Simulation summary

missing O atom with F added, near the boundary of amorphous Al2O3 on amorphous SiO2, distance from interface 1 into the amorphous Al2O3: 5.2 Å by TASK (remark: one site in one model; includes a wider rearrangement of the stack; the same calculation in HSE06 missed its lab check) → transition level above valence band of amorphous Al2O3 (+1/-1) 4.79 eV